Computed values

When trigonal MgZn7O8 (P3m1, #156) (+3% biaxial strain in the (0001) plane, other dimensions held) is calculated with PBEsol (remark: without LO-TO splitting), the highest optical phonon frequency at Γ is 496 cm-1. When Pd3Co2CuIn6 (R-3) is calculated with PBEsol (remark: without LO-TO splitting), the highest optical phonon frequency at Γ is 219 cm-1. When rhombohedral Ge7Si3 (R3m, #160) (+1.6% biaxial strain in the (11-20) plane) is calculated with r²SCAN (remark: without LO-TO splitting), the highest optical phonon frequency at Γ is 455 cm-1. We ran r²SCAN on rhombohedral In7As2Sb5 (R3m, #160) (+1.5% uniaxial strain along [11-20], other dimensions held) (remark: without LO-TO splitting) and found that its highest optical phonon frequency at Γ is 205 cm-1. When tetragonal LiZn2GaS4 (I-42m, #121) (at 5 GPa) is calculated with r²SCAN (remark: without LO-TO splitting), the highest optical phonon frequency at Γ is 462 cm-1. We ran PET-OMAD-S (machine-learned potential) on trigonal AlGeSb (P-3m1, #164) (remark: without LO-TO splitting) and found that its highest optical phonon frequency at Γ is 379 cm-1. We ran r²SCAN on tetragonal La2MgZnN (P4/mmm, #123) (at 3 GPa) (remark: without LO-TO splitting) and found that its highest optical phonon frequency at Γ is 564 cm-1. We ran PET-OMat-S (machine-learned potential) on cubic Lu3GaC (Pm-3m, #221) (remark: without LO-TO splitting) and found that its highest optical phonon frequency at Γ is 384 cm-1. We ran PBEsol on monoclinic Zn4Sn2TeSe5 (C2/m, #12) (remark: without LO-TO splitting) and found that its highest optical phonon frequency at Γ is 173 cm-1. We ran LDA on Ag2GaSn (P4/mmm) (remark: without LO-TO splitting) and found that its highest optical phonon frequency at Γ is 146 cm-1. We ran PET-OMAD-S (machine-learned potential) on KNa2Hg3SbP (R3m) (remark: doubtful: it relaxed to a cell whose proportions differ from the given one's by over 8%; without LO-TO splitting) and found that its highest optical phonon frequency at Γ is 252 cm-1. We ran HSE06 on rhombohedral ZnCd4S2Se3 (R3m, #160) (+2% biaxial strain in the (0001) plane, other dimensions held) (remark: without LO-TO splitting) and found that its highest optical phonon frequency at Γ is 285 cm-1.